Computed values

amorphous InGaZnO_x (In/Ga/Zn molar ratio 1/3/2), O atom (of a hydroxyl; neighbours Ga at 1.92 Å (which has 5 O), In at 2.18 Å (5 O); H at 0.980 Å; 0.98 Å from the defect) at interstitial H (charge +1; as a hydroxyl; nearest metals Ga at 2.5 Å, In at 2.6 Å, Zn at 2.7 Å, Ga at 2.9 Å and Ga at 3.3 Å), 1 eV broadening, energy scale calibrated to ZnO's measured peak / LAK with a full core hole on r2SCAN geometries (remark: such values missed their lab check; a learned potential made the glass) / oxygen K-edge photoabsorption onset (defined by σ reaching 0.25 Mb): 533.66 eV / O K-edge absorption centroid position in the 528–548 eV window: 539.37 eV / O K-edge XANES peak energy (peak 1 of 3): 536.4 eV / energy of the 2nd of 3 maxima in the oxygen K-edge X-ray absorption spectrum: 539.3 eV / O K-edge XANES peak position (peak 3 of 3): 543.3 eV
bare Pd(111), O atom (bonded to C, and to Pd of the surface) of intact adsorbed acetic acid, coverage 0.95 per nm² / r2SCAN ΔSCF on r2SCAN+rVV10 geometries (remark: not checked against measurements) / BE(O 1s) + Φ(adsorbate-free surface) − BE(O 1s, O bonded to C in AcOH gas): -1.08 eV / O 1s BE shift, initial-state part (adsorbate-free surface WF added, reference: O bonded to C in gas-phase AcOH): 1.92 eV / electronic relaxation part of the work-function-corrected oxygen 1s XPS shift vs. O attached to C in AcOH vapour (Φ of the adsorbate-free surface added): -3.00 eV
reaction HiPr-amd* → iPr-amd* + H* on Al/Cu-terminated η2-CuAl(001) (axes b < c < a), HiPr-amd: N,N'-diisopropylacetamidine, iPr-amd: N,N'-diisopropylacetamidinate / harmonic transition-state theory on rev-vdW-DF2 (remark: this method missed its lab check on barriers; the barrier may be far too high, as the path may not begin at the reactant's lowest pose) / log10(kf/s⁻¹) at 200 °C: 5.5 / log10(kf/s⁻¹) at 300 °C: 7.1 / log10(kf/s⁻¹) at 400 °C: 8.2 / log10 of the site-normalized backward rate constant in s⁻¹ at unit coverages, 300 °C: 1.3 / log10 of the reactive sticking coefficient at 300 °C: 0.0
zinc-blende Si0.5Ge0.5, Au atom occupying a Si lattice site (Au_Si), an ordered alloy, charge +1, spin 1, about C1 symmetry, nucleus: Ge with 3 Si at 2.38 to 2.42 Å and 1 Au at 2.50 Å, 2.5 Å from the atom with the most spin / PBEsol on HSE06 geometries (remark: the ground state is unsure; the isotropic part lacks core polarization) / isotropic component of the germanium-73 hyperfine tensor: -8.22 MHz / ⁷³Ge anisotropic hf coupling A_aniso (A∥ = A_iso + 2A_aniso): -3.40 MHz
further Zn atom added to Ru(0001) with an existing Zn coverage of 15.7 atoms nm⁻², 1.02 nm² cell / RPBE//rev-vdW-DF2 (remark: the same calculation in rev-vdW-DF2 missed its lab check on clean surfaces) / adsorption energy, with more negative values meaning stronger binding: -0.13 eV / E_ads − E_ads(clean surface), positive if weaker: 1.05 eV
baddeleyite (ZrO2), F–Nb defect pair (F_i–Nb_Zr), charge -1, spin 1/2, about C1 symmetry, nucleus: Zr with 7 O at 2.06 to 2.24 Å, 3.42 Å from the atom with the most spin / HSE06 / net spin within the atom's Voronoi cell: 0.006 electrons / integrated s spin density inside the atomic PAW sphere: 0.002 electrons / Nd↑ − Nd↓ in the atom's PAW sphere: 0.004 electrons
an O vacancy with added N near the interface of amorphous Al2O3 on amorphous InGaZnO4, 5.1 Å into the amorphous Al2O3 from interface 2 / TASK (remark: one site in one model; the glass itself may hold the carrier; the defect moves or rebonds away from this site; a nearby site is lower; a lower state of another sort isn't counted; includes a wider rearrangement of the stack; an unsure charge correction; the same calculation in HSE06 missed its lab check) / +5/+4 trap level above the valence band edge of amorphous InGaZnO4: 0.61 eV
amorphous SiO2 with 4.1 OH/nm², band of the Si-O stretch of OH bonded to Si (the lower in wavenumber of 2 such; one mode per cell) at the reacting site before the step O-H* + O-SiCl3* → (O)2SiCl2* + HCl (earlier: SiCl4 binds at O-H and loses Cl as HCl), 1.5 nm² cell / rev-vdW-DF2 (remark: such values missed their lab check in r2SCAN+rVV10; one small patch, and a learned potential made the glass) / harmonic vibrational frequency: 904 cm⁻¹
reaction SiBrI2* → SiBrI* + I* on C54-TiSi2(131) / non-spin-polarized r2SCAN+rVV10//rev-vdW-DF2 in VASP (remark: the same calculation in rev-vdW-DF2 missed its lab check; these minima needn't be the lowest) / forward barrier height from the neighbouring reactant-side minimum to the transition state: 0.047 eV / Ea,rev from the local minimum directly following the TS: 0.357 eV
N2H4* → 2 NH2* on F-precovered Rh(111) (11.9 F/nm²), 1.01 nm² cell / harmonic transition-state theory on rev-vdW-DF2 (remark: this method missed its lab check on clean surfaces' barriers) / log10(kf/s⁻¹) at 200 °C: -8.3 / log10(kf/s⁻¹) at 300 °C: -4.5 / log10(kf/s⁻¹) at 400 °C: -1.8
amorphous indium gallium oxide with an atomic In:Ga ratio of 1:2, Ga atom (bonded to 5 O at 1.86 to 2.05 Å), defect-free, quenched sample 6 / r2SCAN with semicore states (remark: such values missed their lab check; a learned potential made the glass) / quadrupole interaction constant C_Q of the ⁷¹Ga nucleus: 24.2 MHz
amorphous indium zinc oxide with an atomic In:Zn ratio of 5:1, O atom (bonded to 4 In; 3.11 Å from the defect) at interstitial H (charge -1; as a hydroxyl; nearest metals In at 2.5 Å, In at 2.5 Å, In at 2.6 Å, In at 2.9 Å and In at 2.9 Å) / r2SCAN (remark: such values missed their lab check; a learned potential made the glass; the structure isn't a minimum in HSE06; it may ionize in a larger cell; metals trap two of the electrons, and in HSE06 such forms are almost never as stable as charge +1; includes a lasting rearrangement of the glass) / nuclear quadrupole coupling constant C_Q of ¹⁷O: 2.43 MHz / EFG asymmetry parameter η: 0.72
TiAl in P4/mmm, free-standing 1.27 nm diameter [001] nanowire, indices of the four-atom cell, 32 atoms per repeat, as Al16Ti16, 300 K, current along the wire, by projection on atomic spheres / r2SCAN (remark: magnetic here, unlike the bulk, perhaps spuriously) / relative contribution of under-coordinated atoms to the ballistic conductance: 60.0 %
gas-phase dissociative electron attachment e⁻ + AlMe2(acac) → AlMe2 + acac⁻, acac: acetylacetonato / CCSD(T)//ωB97X-D3(BJ) (remark: not checked against measurements) / thermochemical onset at 0 K: 3.20 eV
cubic Y2O3, Si–Ca defect pair (Si_Y–Ca_Y), charge 0, C1 symmetry, local vibrational mode: the 2nd highest of 4, mainly a stretch of O-Si / r2SCAN / kinetic energy distribution (KED) fraction for the most strongly contributing of 3 O atoms located 1.69 Å from the defect Si: 0.44 / proportion of the vibrational mode's kinetic energy localised on the silicon of the defect: 0.35 / mode kinetic energy fraction on O at 1.69 Å from the defect Si atom (2nd highest value among 3 such neighbors): 0.09 / fraction of the mode's kinetic energy on an O atom 1.69 Å from the defect's Si (3rd largest fraction among 3 such atoms): 0.05 / tilt of the defect Si atom's oscillation direction away from ⟨110⟩: 15 degrees
Y2Si2O7 glass, reaction Si-O + HF → Si-F + H-O of one molecule with one Si-O bond, lowest found in a search over such bonds / r2SCAN on r2SCAN+rVV10 geometries (remark: the same calculation in r2SCAN+rVV10 missed its lab check on reaction energies; a learned potential made the glass; the search is unsure in glasses with a metal) / reaction energy relative to the gas-phase molecule and the pristine glass (negative = exothermic): -1.29 eV
trivalent Ge center back-bonded to two Ge atoms and one O atom near the Ge(001)/GeO2 interface, 0.9 Å into the Ge from interface 1, total charge 0, reaction: among the atoms of Ge-H + HCl, a step that breaks Ge-H and O-H and forms Ge-Cl and H-H / r2SCAN (remark: one path at one site in one model; the products have a lower arrangement; not checked against measurements) / energy change of the reaction (products minus reactants): 0.98 eV
monoclinic HfO2 in P21/c, Nb on Hf's site next to interstitial H, charge 0, atom: O with 1 Nb at 1.96 Å and 2 Hf at 2.09 to 2.18 Å, 2.0 Å from the defect / PBEsol ΔSCF on r2SCAN geometries (remark: such values missed their lab check) / O 1s BE shift referenced to the same crystallographic site in the pristine host: 0.28 eV / O 1s BE shift referenced to the mean over O sites in the pristine host: 0.04 eV
H3PO4-mediated water attack that cleaves the Si–O bond of Si(CH3)F2-OSiH3 (a molecular model of a low-κ organosilicate) in aqueous solution, 3 further explicit waters, etchant at 1 mol/L, associative path / PBE0-D3(BJ)/SMD//B3LYP-D4 (remark: this method missed its lab check) / largest free energy barrier at 25 °C measured from the reactants or any preceding minimum: 59.1 kJ/mol / log₁₀(k_TST/s⁻¹) per bond (25 °C, [etchant] = 1 M): 2.4
tetragonal Hf0.25Zr0.75O2:Ti (P42/nmc, Ti at 3.12% of cations), stress-free, one quasi-random Zr24Hf7TiO64 cell / LDA (remark: the same calculation in r2SCAN+rVV10 missed its lab check) / ΔE vs. Pca2_1: 20.3 meV per formula unit
gas-phase dissociative ionization e⁻ + ScEt3 → ScEt2⁺ (rearranged) + C2H5 + 2 e⁻ / B2GP-PLYP-D3(BJ)//ωB97X-D3(BJ) (remark: not checked against measurements) / thermochemical onset at 0 K: 8.18 eV
CH3Cl* → CH3* + Cl*, Al/Cu-terminated θ-CuAl2(101) / harmonic transition-state theory on rev-vdW-DF2 (remark: this method missed its lab check on barriers) / log10(kf/s⁻¹) at 200 °C: 5.9 / log10(kf/s⁻¹) at 300 °C: 6.9 / log10(kf/s⁻¹) at 400 °C: 7.7 / log10 of the site-normalized backward rate constant in s⁻¹ at unit coverages, 300 °C: -8.9 / log10 of the reactive sticking coefficient at 300 °C: -5.2
GaAs (F-43m) with 6.25% of the Ga atoms replaced by Hg (1.4×10²¹ cm⁻³), periodic array of neutral dopants, at the undoped r2SCAN lattice / r2SCAN (remark: not checked against measurements) / calculated change in Eg due only to the lattice strain from the dopants: -0.104 eV
zinc-blende AlAs in F-43m, Ni on Al's site, neutral, 3 unpaired electrons, 1e20 defects/cm³ / r2SCAN + T-matrix and Boltzmann transport (remark: this method missed its lab check; leaves out scattering by the defect's spin or reorientation) / average phonon-defect scattering rate at 0.5 THz due to the mass difference only: 0.0029 ns⁻¹ / average phonon-defect scattering rate at 1 THz due to the mass difference only: 0.054 ns⁻¹ / average phonon-defect scattering rate at 1.5 THz due to the mass difference only: 0.38 ns⁻¹ / average phonon-defect scattering rate at 2 THz due to the mass difference only: 2.2 ns⁻¹ / average phonon-defect scattering rate at 3 THz due to the mass difference only: 15 ns⁻¹ / average phonon-defect scattering rate at 4 THz due to the mass difference only: 8.8 ns⁻¹